DFT results

At the r²SCAN+U level, Li2CuFeRh4O9 in P-6m2 shows a ΔEf of -1.28 eV per atom.

According to DFT (r2SCAN), CuMn2WN4 in I-4 has a ΔEf of -0.39 eV per atom.